Ge2 Se3 in R-3m; vdW-DF3-opt2; mean density of states in a window of roughly ±0.4 eV centred on E_F 0.455 states/eV per atom
Mn4 Si2 Y1 in Cmmm; GGA-PBEsol; theoretical band gap 0.00 eV
Ag2 Ge1 S1 Se2 in Cmc2_1, (100) surface, 6.1-Å-thick slab; r2SCAN meta-GGA; electron affinity 4.19 eV
Ba1 Ga3 Pt1 in I4mm; DFT-LDA; mean density of states in a window of roughly ±0.4 eV centred on E_F 0.498 states/eV per atom
Pt8 Ti1 in I4/mmm, Li_Pt center (next to 11 Pt and 1 Ti), Li doping level: 12.5%; r2SCAN meta-GGA; cell parameter a 8.306 Å; lattice parameter c 3.874 Å; average bond length at the dopant site (12 nearest neighbors) 2.750 Å; relative change in volume per atom -2.039 %
Ir1 Sb1 in P6_3/mmc, Ru_Ir center, 1 out of 24; GGA-PBEsol; mean density of states in a window of roughly ±0.4 eV centred on E_F 0.496 states/eV per atom
C2 Si1 Ti2 W1 in P6_3/mmc, Sn_Si center, 1 out of 8; r2SCAN meta-GGA; mean density of states in a window of roughly ±0.4 eV centred on E_F 0.451 states/eV per atom
S2 Se4 Sn3 in Cm; MACE-MPA-0+D3(BJ) (machine-learned potential); E_f -0.46 eV/atom
orthorhombic SiS2, W_Si center, 1 out of 16; DFT-LDA; theoretical maximum gap around the Fermi energy 1.395 eV; theoretical ε(lowest unoccupied) − ε(highest occupied) 0.353 eV
Hf2 S4 Te2 V1 in C2/m; BEEF-vdW (remark: doubtful: it includes the strain energy of another functional's geometry); E_f -1.07 eV/atom
F6 Mn1 Ti1 in Fm-3m, (001) surface, 7.9-Å-thick slab; GGA-PBEsol; electron affinity 5.23 eV
Ge3 Ti4 V1 in I4/mcm, (101) surface, 8.8-Å-thick slab; r2SCAN meta-GGA; surface energy per unit area 1.99 J m-2
In2 Mg6 N1 in Fm-3m, (111) surface, 10.2-Å-thick slab; r2SCAN meta-GGA; mean distance to the closest neighbouring atom 2.368 Å; film thickness t from the outermost nuclear positions 8.081 Å; shortest interatomic distance d_min 2.146 Å
S2 Ti1 in I4_1/amd, P_S center, 1 out of 32; r2SCAN-L (remark: doubtful: it includes the strain energy of another functional's geometry); substitution energy 2.33 eV
Al5 As5 In1 Sb1 in Pm, Si_As center (site 2 of 5), 1 out of 20; HSE06 hybrid DFT; theoretical maximum gap around the Fermi energy 1.081 eV; theoretical ε(lowest unoccupied) − ε(highest occupied) 0.000 eV
Ir2Pt6GeSi7 in Pm, neutral Pt vacancy (site 3 of 6), 32-atom cell; r2SCAN meta-GGA; mean density of states in a window of roughly ±0.4 eV centred on E_F 0.190 states/eV per atom
Au1 Ba1 Sn1 in P6_3/mmc, (11-20) surface, 7.0-Å-thick slab; GGA-PBEsol (remark: doubtful); mean density of states in a window of roughly ±0.2 eV centred on E_F 1.113 states/eV per atom
Au1 In2 Ni2 in P3m1, neutral V_Au center (11-fold site), 30-atom supercell, elemental reference states; r2SCAN meta-GGA; formation enthalpy 1.71 eV
HgZn2Te3 in Cc, (010) surface, 13.2 Å film; r2SCAN meta-GGA; surface energy per unit area 0.23 J m-2
Al4 As3 Ga2 P3 in Pm; GGA-PBEsol; theoretical maximum gap around the Fermi energy 1.171 eV; theoretical ε(lowest unoccupied) − ε(highest occupied) 1.171 eV
SnGeSTe in Pm; r2SCAN+rVV10; average electron effective mass 0.30 m₀
Cu3Sn in P63/mmc, (11-20) surface, 13.7 Å film; BEEF-vdW; mean density of states in a window of roughly ±0.2 eV centred on E_F 0.331 states/eV per atom
N1 Sc2 Sn1 in R-3m; TASK; mean density of states in a window of roughly ±0.2 eV centred on E_F 0.262 states/eV per atom; Fermi-surface average of v_F 5.967 10⁵ m/s
Mg1 Mn2 O6 Sn1 in R3, neutral V_Mn center (site 1 of 2), periodic cell with 40 atoms; HSE06 hybrid DFT; theoretical ε(lowest unoccupied) − ε(highest occupied) 0.000 eV; total magnetization of the cell 25 μB; highest spin moment of any atom 4.222 μB